1. bare buckled-dimer Ge(100)-p(2×2) surface, band of the symmetric C-H stretch of CH3 bonded to C (4 modes per cell) at the reacting site after the step Hf(NEtMe)4 → Hf(NEtMe)3* + NEtMe*, 1.3 nm² surface cell: rev-vdW-DF2 (remark: not checked against measurements; the product may have lower forms) IR intensity per cell with the field normal to the surface 16 km/mol
2. sphalerite TeZn, Ga_Zn, defects of charge +1 at 1×10²⁰ cm⁻³, 300 K, single-mode relaxation time approximation, no scattering by free electrons or holes: r2SCAN + T-matrix and Boltzmann transport (remark: this method missed its lab check on dopants that give free carriers; the defect's scattering is probably a little low) vibrational frequency below which modes carry 50% of the phonon heat flux 0.98 THz, phonon mean free path Λ corresponding to a normalized cumulative thermal conductivity of 50% 370 nm
3. bare tetragonal SrTiO3(001), TiO2-ended, ordered monolayer of the phosphonic acid C4H11O3P (R-PO(OH)2 → RPO3H* + H*, R = butyl, H* on a surface anion), surface density 2.2 molecules per nm², 2 in each cell: rev-vdW-DF2 (remark: not checked against measurements) monolayer formation energy per molecule from the uncoated substrate and the vapor (negative values favorable) -3.36 eV, reaction energy per unit area relative to the uncoated surface and gas-phase molecules (negative = favorable) -7.4 eV/nm²
4. free-standing 2H-WS₂ monolayer with Ca at the W site: dielectric-dependent range-separated hybrid r2SCAN (remark: such values missed their lab check) (-/0) CTL above the VBM 1.39 eV, (-/0) CTL below the CBM 1.54 eV, ε(0/-1) − E_vac -5.04 eV, (2-/-) CTL above the VBM 2.40 eV, (2-/-) CTL below the CBM 0.53 eV, ε(-1/-2) − E_vac -4.03 eV
5. iodine transfer from adsorbed SiI₂ to the Si-terminated HfSi(210) surface (b < c < a setting) to form adsorbed SiI: harmonic transition-state theory on r2SCAN+rVV10//rev-vdW-DF2 (remark: the same calculation in rev-vdW-DF2 missed its lab check on barriers) base-10 logarithm of the forward reaction rate constant in s⁻¹ at 200 °C 10.4, base-10 logarithm of the forward reaction rate constant in s⁻¹ at 300 °C 10.8, base-10 logarithm of the forward reaction rate constant in s⁻¹ at 400 °C 11.1, log10 of the reverse rate constant in s⁻¹ at 300 °C, per site at unit coverages 10.4, base-10 logarithm of the reactive sticking coefficient at 300 °C 0.0
6. AlMo₃ (Pm-3n), vacancy-mediated migration of Sb, Sb_Mo + V_Mo start, lowest-energy pair with Sb on the Al site, rich limits from the elemental phases or spontaneous vacancy formation, competing phases ignored: PBEsol on r2SCAN geometries (remark: the same calculation in r2SCAN missed its lab check; an upper bound; diffusion in real samples may be far faster) activation energy of diffusion with equilibrium vacancies, Mo-rich 5.39 eV, activation energy of diffusion with equilibrium vacancies, Al-rich 5.07 eV
7. initially bare hexagonal La2O3(0001), after adsorbing 7.5 HF per nm², 1.20 nm² cell: r2SCAN+rVV10 (remark: a rebuilt layer, which a real surface needn't reach; from a provisional projection) average ICOHP of uncleaved oxygen–lanthanum back bonds before the surface is modified (raised surface O with 1 added H attached) -1.93 eV, ⟨ICOHP⟩ of intact O–La back bonds after modification (lifted surface O carrying 1 added H) -2.33 eV
8. amorphous multicomponent oxide with In, Ga and Zn cations in a mole ratio of 3:1:2, H atom (of a hydroxyl; nearest O at 1.007 and 1.66 Å; its O has Ga at 1.92 Å (which has 4 O), Zn at 2.21 Å (3 O), In at 2.23 Å (6 O)) at interstitial H (charge -1; as a hydroxyl; nearest metals Ga at 2.3 Å, Zn at 2.6 Å, In at 2.7 Å, Ga at 2.8 Å and In at 2.8 Å): LAK on r2SCAN geometries (remark: such values missed their lab check, which had only other elements; a learned potential made the glass; it may ionize in a larger cell; metals trap two of the electrons, and in HSE06 such forms are almost never as stable as charge +1) ²H QCC (C_Q) 0.176 MHz, electric field gradient asymmetry parameter 0.06
9. amorphous indium-gallium oxide (1:5 In:Ga), O atom (neighbours Ga at 1.88 Å (which has 4 O), Ga at 1.90 Å (5 O), Ga at 1.91 Å (5 O)), defect-free, melt-quenched sample 8: r2SCAN ΔSCF (remark: not checked against measurements; a learned potential made the glass) ΔEB(O 1s) with respect to the pristine-film O average 0.57 eV
10. O vacancy near the interface of HfO₂ on SiO₂ on Si(110), 0.3 Å into amorphous SiO₂ from interface 2 = first SiO₂/HfO₂ boundary, 1 Hf + 1 Si coordinated site: TASK (remark: one site in one model; includes a wider rearrangement of the stack; not converged with the cell's size; the same calculation in HSE06 missed its lab check) defect effective U parameter centered on charge state +1 -2.04 eV
11. HfO₄Zr (Pc), Al_Zr–F_O pair, polar orthorhombic phase, Hf and Zr in alternate (001) planes, charge +1, spin 1/2, on the O site with 2 Hf and 1 Zr at a mean 2.11 Å, about C1 symmetry, nucleus: O with 1 Al at 1.89 Å, 1 Hf at 2.30 Å and 1 Zr at 2.60 Å, with the most spin: r2SCAN on HSE06 geometries (remark: a lower, rearranged state exists; in a test radical the isotropic part was over 25% off the all-electron value) ¹⁷O isotropic hyperfine coupling constant -89.1 MHz, ¹⁷O anisotropic hfi parameter (A∥ − a)/2 -103 MHz
12. aminated monoclinic-phase HfO₂(001) surface with 3.8 nm⁻² bridging NH₂ plus 3.8 nm⁻² bridging OH, band of the symmetric N-H stretch of NH2 bonded to two Hf (one mode per cell) at the reacting site before the step N-H* + SiMe3(NMe2) → N-SiMe3* + HNMe2, 1.1 nm² surface cell: DFT-PBEsol (remark: not checked against measurements) IR intensity per cell with the field normal to the surface 1.7 km/mol
13. Ni(111) with an adatom, reaction Ni(tfac)2* → Ni(tfac)2(g) (tfac = trifluoroacetylacetonate) at the added Ni atom (originally bonded to 3 Ni), 1.30 nm² cell: RPBE//r2SCAN+rVV10 (remark: not checked against measurements; another spin state is close in energy; crowded by its periodic images) etch product desorption energy -1.87 eV
14. zinc-blende AsIn (F-43m), Li_In, charge state -2: r2SCAN + T-matrix (remark: not checked against measurements; the defect's scattering is probably a little low; a charged defect's resonance can depend on the cell's size; the change in the bonds probably reaches beyond the atoms calculated; the host's gap nearly or wholly closes in this functional) ν_res, lowest resonant scattering frequency of phonons, sharp or broad, from phase shifts 2.3 THz
15. luzonite AlAs₄Ga₃ (P-43m), Ag_Al, ordered alloy, at the chemical-potential limit that minimizes the defect formation energy, μ_Ag = 0 eV and μ_Al = -1.25 eV referenced to the elements: r2SCAN with HSE06 band edges (remark: not checked against measurements) formation energy in the 0 charge state with the Fermi level at the valence band maximum 1.79 eV, formation energy in the -1 charge state with the Fermi level at the valence band maximum 2.25 eV, formation energy in the -2 charge state with the Fermi level at the valence band maximum 3.08 eV, formation energy for EF in the middle of the band gap 1.41 eV
16. one excess Y atom in organosilicate low-k dielectric (SiCOH) with 1/4 of bridges as CH₂, charge state 0, averaged over the lowest-energy site in each cell: PBEsol on r2SCAN geometries (remark: not checked against measurements; the glass is a bond-switching model) E_sol vs. bulk Y 1.07 eV, insertion energy relative to an isolated Y atom -3.54 eV
17. amorphous indium-gallium oxide (1:1 In:Ga), In atom (neighbours O at 2.13, 2.15, 2.16, 2.17, 2.19 and 2.31 Å; nearest metal Ga at 2.95 Å; 2.83 Å from the defect) at interstitial H (charge +1; as a hydroxyl; nearest metals Ga at 2.5 Å, In at 2.6 Å, Ga at 2.6 Å, Ga at 2.7 Å and In at 2.8 Å): LAK ΔSCF on r2SCAN geometries (remark: not checked against measurements; a learned potential made the glass; includes a lasting rearrangement of the glass; without the cell's charged background, about 0.2 eV higher per unit of positive charge) ΔEB(In 3d) with respect to the pristine-film In average 0.32 eV
18. N dangling bond (two Si back-bonds) carrying added H in the interface region of Si₃N₄ on polar GaN, Ga-face (0001) GaN/a-Si₃N₄ interface 1, 2.7 Å into the Si₃N₄: DFT-r2SCAN (remark: one site in one model; a lower structure may be missing; not checked against measurements) ΔE(passivation) with H₂ molecules as the source or sink of atoms, for εF at midgap in GaN (negative values exothermic) -1.94 eV
19. NaTaO₃ perovskite, P21/c phase, (111) film, biaxial strain of +2%: HSE06 on r2SCAN+rVV10 geometries (remark: not checked against measurements) calculated VBM–CBM gap 4.11 eV
20. SiHCl₃* → SiCl₃* + H* on Ru/Si-terminated RuSi(110) (CsCl-type) with 14.4 Si per nm² already adsorbed, supercell area of 0.97 nm²: optB88-vdW//rev-vdW-DF2 (remark: the same calculation in rev-vdW-DF2 missed its lab check on clean surfaces' barriers; the clean surface's value is doubtful; it binds differently on the clean surface) transition-state energy relative to that on the clean surface, both referenced to the gas phase 0.70 eV
21. Ge_Zr in a-Cu₅₀Zr₅₀, mean value over the sites sampled: DFT-r2SCAN (remark: a learned potential made the glass) net Bader charge of Ge -0.81 e, V_Bader(Ge) 21.0 Å³, local moment on the Ge atom 0 Bohr magnetons, dNN of Ge 2.57 Å
22. cubic AsGa, Niᵢ, lowest-energy structure on the migration pathway: DFT-PBEsol (remark: the same calculation in r2SCAN missed its lab check) relaxation volume in charge state 0 7.1 Å³
23. pristine Si(100) in the p(2×2) buckled-dimer reconstruction after an uptake of 8.5 Cl atoms nm⁻², recoil ejection of Cl from the surface, topmost Cl, bonded to 1 surface Si atom, initial velocity along the outward normal, 1.18 nm² supercell, T = 0 K: DFT-r2SCAN (remark: Bader's method divides the host's own bonds unreliably) average QTAIM charge of the Si atoms directly bonded to it before the impulse 2.02 e
24. lone Ru adatom on stepped Ag(111) at the B step (triangular microfacet): transition-state theory on RPBE with r2SCAN+rVV10's prefactor (remark: the same calculation in r2SCAN+rVV10 missed its lab check on barriers; the adatom is metastable, as it's lower once it enters or rearranges the surface) jump rate per path parallel to the step at its foot, 25 °C 410000 s⁻¹, jump rate per path parallel to the step at its foot, 100 °C 9.2e+06 s⁻¹, jump rate per path parallel to the step at its foot, 250 °C 3.2e+08 s⁻¹, jump rate per path parallel to the step at its foot, 400 °C 2.3e+09 s⁻¹
25. AlSb (F-43m), copper on the aluminum sublattice at the Sb-core 30° Shockley partial dislocation, Burgers vector 1/6⟨112⟩, line along ⟨110⟩, glide plane (111), core structure: glide set, with its core atoms paired along the line, one defect per 17.5 Å of line: HSE06 on r2SCAN geometries (remark: not checked against measurements; includes the potential of a charged line, which depends on the cell) Fermi level above the bulk VBM at which the defect at the core changes between charge states 0 and -1 0.31 eV, Fermi level above the bulk VBM at which the defect at the core changes between charge states -1 and -2 0.73 eV
26. pristine Ir(111) slab, band of the skeletal bend at CH bonded to two C and Pt (mixed with the skeletal bend at C bonded to three C; the lower in wavenumber of 2 such; 2 modes per cell) at the reacting site after the step Pt(MeCp)Me3 → Pt(MeCp)Me2* + Me*, 1.0 nm² surface cell: DFT-PBEsol (remark: such values missed their lab check in r2SCAN+rVV10; other bonds also changed, which the equation doesn't show; the product may have lower forms) intensity-weighted band center in the harmonic approximation 325 cm⁻¹
27. RuTi (Pm-3m), Ga migration by the vacancy mechanism, on Ti's site, paired with a vacancy of Ti: PBEsol on r2SCAN geometries (remark: not checked against measurements; an upper bound; activation energies built on it missed their lab check) migration energy for three-dimensional diffusion 2.69 eV, energy of the highest solute–vacancy exchange transition state above the lowest-energy solute–vacancy pair 2.02 eV
28. amorphous In-Ga oxide (In:Ga = 2:1), O atom (bonded to 1 In and 2 Ga; 3.45 Å from the defect) at an O vacancy (charge 0; the missing O was bonded to 3 In; nearest metals In at 1.6 Å, In at 1.9 Å, In at 2.3 Å, In at 3.3 Å and In at 3.5 Å): LAK on r2SCAN geometries (remark: such values missed their lab check; a learned potential made the glass) nuclear quadrupole coupling constant C_Q of ¹⁷O 4.00 MHz
29. CO adsorbed on Mo(110) precovered with 8.9 Cl per nm², 1.12 nm² cell: r2SCAN+rVV10//rev-vdW-DF2 (remark: the same calculation in rev-vdW-DF2 missed its lab check on clean surfaces) adsorption energy E_ads (negative = bound) -1.27 eV, weakening of adsorption relative to the clean surface (positive if weaker) 0.90 eV
30. cubic InP (F-43m), Mg_In–V_P pair, charge +2, atom: Mg with 3 P at 2.44 Å, part of the defect: PBEsol ΔSCF on r2SCAN geometries (remark: such values missed their lab check, which had only other elements; one k-point can split like atoms by about 0.3 eV; the frozen core may make Mg's shifts 10 to 20% too large) Mg 2p core-level binding energy shift relative to substitutional Mg on the In site in charge state -1 1.28 eV
31. an extra Ge atom in amorphous ZrB2, relaxed from the largest voids, mean over sites: DFT-r2SCAN (remark: not checked against measurements; a learned potential made the glass) E_sol vs. bulk Ge 0.99 eV
32. amorphous indium-zinc oxide (5:1 In:Zn), O atom (bonded to 3 In; 2.82 Å from the defect) at two interstitial H from a split H2 (charge 0; as one H on metal and a hydroxyl; the metals nearest to either H are In at 1.8 Å, Zn at 2.3 Å, In at 2.6 Å, In at 2.8 Å and In at 3.2 Å): DFT-r2SCAN (remark: such values missed their lab check; a learned potential made the glass) nuclear quadrupole coupling constant C_Q of ¹⁷O 4.75 MHz, electric field gradient asymmetry parameter 0.43